monoclinic GaZnCuSe3 (No. 8) (Cm chemical order, 57% hetero-pairs) was studied in PET-OMat-S (machine-learned potential), where its energy relative to the Cm order with 71% unlike pairs equals 23.54 meV/atom.

Within SevenNet-l3i5 (machine-learned potential), rhombohedral In4Sr3O9 (No. 155) is found to have a bulk modulus of 112 GPa.

monoclinic In4Al2Ba3 (No. 12) (at 6 gigapascals) was studied in HISS, where its calculated band gap equals 0.00 eV.

cubic Al4MgCa (No. 216) was studied in MACE-MPA-0 (machine-learned potential), where its shear modulus (Hill average) equals 26.69 GPa, its Young's modulus (Hill average) equals 69.39 GPa, its elastic constant C11 equals 89.59 GPa, its elastic constant C12 equals 41.85 GPa, its elastic constant C44 equals 28.76 GPa and its Poisson's ratio (Hill average) equals 0.300.

Mg2Hf7O16 (R-3) was studied in DFT (PBEsol), where its mean electron mass equals 0.72 m_e.

CaVAsO6 (P312) was studied in PET-MAD-S 1.6 (machine-learned potential), where its shear modulus (Hill average) equals 55.40 GPa, its Young's modulus (Hill average) equals 144.6 GPa, its elastic constant C11 equals 278.5 GPa, its elastic constant C12 equals 135.0 GPa, its elastic constant C13 equals 60.19 GPa and its elastic constant C33 equals 141.6 GPa.

Within LAK, triclinic Pb5GeO8 (No. 2) (biaxially strained by -1% in the (001) plane) (remark: doubtful) is found to have a hole mass (harmonic mean over directions) of 1.563 m_e.

rhombohedral Ta5C3P2 (No. 166) (uniaxial strain ∥ [0001]: -1.5%) was studied in r2SCAN meta-GGA, where its calculated band gap equals 0.00 eV.

rhombohedral CoMn3Nb2 (No. 166) was studied in DFT (PBEsol), where its density of states within about 0.2 eV of the Fermi level equals 1.102 states/eV per atom.

monoclinic PbGe3SSe3 (No. 8) (uniaxial strain ∥ [010]: -1.5%) was studied in vdW-DF2, where its volume equals 28.7 Å³/atom.

LaIrGe2 (Cmcm) was studied in DFT-LDA (remark: doubtful: it includes the strain energy of another functional's geometry), where its energy of formation equals -0.84 eV/atom.

Within DFT (PBEsol), Al8P7As (Fmm2) is found to have an energy of formation of -0.56 eV/atom.

rocksalt muriate of potash (No. 225) was studied in DFT (PBEsol), where its mean electronic relative permittivity equals 2.385, its long-wavelength refractive index (mean over directions) equals 1.544 and its birefringence (extraordinary less ordinary index) equals 0.000. When it is measured, the electronic permittivity is 2.2 (rock salt) and the refractive index is 1.4904 (sylvite, at 589.33 nm, in air).

Within HSE06 hybrid DFT, triclinic Hg2Cu4SiGeS4Se4 (No. 1) is found to have a calculated band gap of 1.09 eV.

Within DFT (PBEsol), Ti2Pd2Co2ZnAl (P-4m2) is found to have an elastic constant C33 of 246.3 GPa, an elastic constant C44 of 96.53 GPa, a Poisson's ratio (Hill average) of 0.345, a longitudinal speed of sound in a polycrystal of 5.778 km/s, a transverse speed of sound in a polycrystal of 2.813 km/s and an elastic Debye temperature of 398.3 K.

Within DFT (PBEsol), KHgN3O6 (R3) is found to have an elastic Debye temperature of 173.4 K.

rhombohedral Mo2Cr4W (No. 166) was studied in vdW-DF-C09, where its density of states within about 0.2 eV of the Fermi level equals 0.675 states/eV per atom.

tetragonal AlCuCo (No. 107) (uniaxial strain ∥ [100]: +0.75%) was studied in DFT-LDA, where its density of states within about 0.2 eV of the Fermi level equals 0.486 states/eV per atom and its mean Fermi velocity equals 3.881 10⁵ m/s.

RbPrSe2 (R-3m) (+2.4% biaxial strain in the (10-10) plane) was studied in DFT (PBEsol), where its spin polarisation near the Fermi level equals 100 %, its largest spin moment on one atom equals 1.950 μB and its mean in-plane stress, positive in tension equals 1.401 GPa.

Within r2SCAN meta-GGA, Ti3NbCu2 (P4/mmm) is found to have a calculated band gap of 0.00 eV.

trigonal MoSnS2Se2 (No. 164) was studied in HSE06 hybrid DFT, where its density of states within about 0.2 eV of the Fermi level equals 0.119 states/eV per atom.

Within r2SCAN meta-GGA, orthorhombic Mn2LaSiN (No. 63) is found to have a lattice constant a of 3.873 Å, a lattice constant b of 11.40 Å, a lattice constant c of 7.270 Å, a density of 6.019 g/cm³ and a mean distance to the nearest neighbour of 2.196 Å.

InGa3Al2N6 (C222) (-1% biaxial strain in the (001) plane) was studied in r2SCAN meta-GGA, where its lattice constant a equals 4.493 Å, its lattice constant b equals 13.47 Å, its lattice constant c equals 4.586 Å, its density equals 5.528 g/cm³, its mean distance to the nearest neighbour equals 1.929 Å and its shortest distance from N to its first shell of neighbours equals 1.894 Å.

Within r2SCAN meta-GGA, orthorhombic Ga5In3N5As3 (No. 25) is found to have a density of states within about 0.4 eV of the Fermi level of 0.076 states/eV per atom.